Crystal	Symmetry	System	Theory	Remark	Result	measured
Ti-Ta-Ru-Al compound TiTaRu4Al2	R-3m, No. 166	-	PBEsol	-	cell length a 4.298 Å; lattice constant c 21.04 Å; volumetric mass density 10.17 g/cm^3; nearest-neighbor distance averaged over all atoms 2.611 Å; shortest interatomic contact 2.594 Å	-
C2SiTi	P3m1, No. 156	vanadium on the silicon site (site 2 of 2), under +2% of biaxial strain in the (0001) plane (on the ordered crystal's own axes), 25% V	revTPSS	doubtful: the moment doesn't fit the electron count, so bands are partly filled on this k-mesh	cell spin magnetic moment 0.740 μ_B; maximum atom-resolved spin moment 0.428 μ_B	-
fluorite-type BaF2	-	-	SCAN	-	calculated Eg 7.35 eV	band gap = 10.6 eV
δ′-NbN	P63/mmc	-	optB88-vdW	-	DOS near EF (about ±0.2 eV) 0.203 states/eV per atom; average Fermi velocity 4.457 10⁵ m/s	-
WS2	P63/mmc	sheet, 2 layers	PBE+D3(BJ)	-	nearest-neighbor distance averaged over all atoms 2.409 Å; geometric thickness (center to center of the outermost atoms) 9.242 Å; average interlayer spacing 6.087 Å	-
Bi2O2Te	I4/mmm	neutral Te-on-Bi antisite, 25-atom cell	r²SCAN	-	DOS near EF (about ±0.4 eV) 0.122 states/eV per atom	-
KAgO2 (potassium silver oxide)	Cmcm, No. 63	-	r²SCAN	-	calculated widest gap in the density of states around EF 1.331 eV; calculated energy gap between occupied and unoccupied states 1.322 eV	-
ZrTiSi2 (zirconium titanium silicide)	Pmn2_1, No. 31	-	PBEsol	-	bulk modulus K 153 GPa	-
Na2GaAlO4 (sodium gallium aluminum oxide)	Pc, No. 7	neutral aluminum-on-gallium antisite defect, 32-atom cell, from the pure elements	LDA	doubtful: it includes the strain energy of another functional's geometry	formation energy E_f -2.92 eV	-
Ag4BrClI2	I4mm, No. 107	-	PBE+D3(BJ)	-	cell volume per atom 26.8 Å³/atom	-
PdSeTe	P3m1, No. 156	neutral interstitial hydrogen atom, 27-atom cell	PBEsol	-	maximum host-atom displacement 0.385 Å	-
C6NbTa2Ti2V	Amm2, No. 38	-	LDA	doubtful: it includes the strain energy of another functional's geometry	TiTaNbC3–TiTaVC3 mixing energy (I4mm endmembers as reference) 7.026 meV per atom	-
NbMoAlC (niobium molybdenum aluminum carbide)	P-6m2, No. 187	-	revPBE	-	DOS near EF (about ±0.4 eV) 0.473 states/eV per atom	-
Sb2Cl3I3	P31m	sheet, 1 layer	LDA	doubtful	valence band maximum below the vacuum level 6.95 eV	-
MnFeGe2 (manganese iron germanide)	P2_1, No. 4	(100) face, 4.6 Å film	PBEsol	-	DOS near EF (about ±0.2 eV) 0.725 states/eV per atom; near-EF spin polarization -27.66 %; maximum atom-resolved spin moment 2.543 μ_B	-
Hf3Rh3SiGe2	P-6	-	r²SCAN	-	cell volume per atom 16.1 Å³/atom	-
Rb2CaH4 (rubidium calcium hydride)	I4/mmm, No. 139	(001) face, 14.6 Å film	HSE06@PBE	-	calculated smallest direct gap 4.327 eV	-
Ti3CoPd2Ge3 (titanium cobalt palladium germanide)	Amm2, No. 38	(010) face, 22.9 Å film	WC	-	calculated Eg 0.00 eV	-
ScAlSb2	R3m	(11-20) surface, 4.5 Å film	HSE06	doubtful: the cells may differ in a second way, such as a distortion that only some of them made, so their differences needn't come from the stated change	calculated Eg 1.61 eV	-
In3P2Sb(010)	Imm2, No. 44	13.1 Å film	PBE+D4	-	calculated smallest direct gap 0.434 eV	-
Pt2S2SeTe	P3m1	sheet, 2 layers	PBE	doubtful	work function φ 5.68 eV	-
Ir-Pd compound IrPd3	P-3m1, No. 164	(10-10) face, 4.7 Å film	PBEsol	-	work function φ 5.41 eV	-
GeSi(11-20)	R-3m, No. 166	3.9 Å film, hydrogen-capped	PBEsol	-	E_surf with the bulk solid and H2 molecules as reference states 0.245 J/m2	-
CNTi2V2(100)	C2/m, No. 12	6.8 Å film	optB88-vdW	-	work function φ 3.05 eV	-